First-principles data

r²SCAN run on amorphous 2:3:1 indium-gallium-zinc oxide, O atom (bonded to 3 Ga at 1.88 to 1.96 Å), melt-quench model no. 6, without defects (remark: such values missed their lab check; a learned potential made the glass) finished: ¹⁷O quadrupolar coupling constant C_Q = 6.05 MHz, quadrupole asymmetry parameter η = 0.37
r²SCAN run on amorphous gallium zinc oxide with an atomic Ga:Zn ratio of 5:1, O atom (bonded to 3 Ga; 3.24 Å from the defect) at interstitial H (charge -1; as a hydroxyl; nearest metals Zn at 2.3 Å, Ga at 2.3 Å, Ga at 2.4 Å, Ga at 2.7 Å and Ga at 3.0 Å) (remark: such values missed their lab check; a learned potential made the glass; metals trap two of the electrons; includes a lasting rearrangement of the glass) finished: ¹⁷O quadrupolar coupling constant C_Q = 4.18 MHz, quadrupole asymmetry parameter η = 0.53
HSE06 on r2SCAN geometries run on amorphous 1:3:2 indium-gallium-zinc oxide, O atom (bonded to 1 In and 2 Zn at 1.82 to 2.12 Å), melt-quench model no. 8, without defects (remark: such values missed their lab check; a learned potential made the glass) finished: ¹⁷O quadrupolar coupling constant C_Q = -2.61 MHz
LAK on r2SCAN geometries run on low-density a-InGaZnO4 model with ρ = 5.53 g·cm⁻³, O atom (bonded to 2 Ga and 1 Zn; 3.31 Å from the defect) at two interstitial H from a split H2 (charge 0; as one H on metal and a hydroxyl; the metals nearest to either H are Zn at 1.7 Å, Zn at 1.7 Å, Zn at 2.3 Å, Ga at 2.4 Å and Ga at 2.6 Å) (remark: such values missed their lab check; a learned potential made the glass) finished: ¹⁷O quadrupolar coupling constant C_Q = 5.24 MHz
r²SCAN run on amorphous gallium zinc oxide with an atomic Ga:Zn ratio of 1:2, O atom (bonded to 1 Ga and 3 Zn; 2.65 Å from the defect) at an O vacancy (charge +2; the missing O was bonded to 1 Ga and 3 Zn; nearest metals Ga at 1.8 Å, Zn at 2.2 Å, Zn at 2.3 Å, Zn at 2.3 Å and Zn at 3.1 Å) (remark: such values missed their lab check; a learned potential made the glass) finished: ¹⁷O quadrupolar coupling constant C_Q = 2.89 MHz, quadrupole asymmetry parameter η = 0.51
LAK on r2SCAN geometries run on amorphous 3:1:1 indium-gallium-zinc oxide, O atom (bonded to 2 In, 1 Ga and 1 Zn; 3.94 Å from the defect) at interstitial H (charge -1; as a hydroxyl; nearest metals Ga at 2.4 Å, Zn at 2.5 Å, In at 2.6 Å, In at 2.8 Å and In at 2.9 Å) (remark: such values missed their lab check; a learned potential made the glass; it may ionize in a larger cell; metals trap two of the electrons, and in HSE06 such forms are almost never as stable as charge +1; includes a lasting rearrangement of the glass; the sign means little, as η is near 1) finished: ¹⁷O quadrupolar coupling constant C_Q = -2.19 MHz
LAK on r2SCAN geometries run on amorphous 4:1:1 indium-gallium-zinc oxide, O atom (bonded to 1 In, 1 Ga and 1 Zn; 3.16 Å from the defect) at an O vacancy (charge 0; the missing O was bonded to 2 In and 1 Ga; nearest metals In at 1.3 Å, In at 1.9 Å, Ga at 2.6 Å, Zn at 3.1 Å and In at 3.9 Å) (remark: such values missed their lab check; a learned potential made the glass) finished: ¹⁷O quadrupolar coupling constant C_Q = 4.40 MHz
HSE06 on r2SCAN geometries run on amorphous In-Ga oxide (In:Ga = 1:5), O atom (bonded to 3 Ga at 1.87 to 2.15 Å), defect-free, quenched sample 7 (remark: such values missed their lab check; a learned potential made the glass) finished: ¹⁷O quadrupolar coupling constant C_Q = 3.22 MHz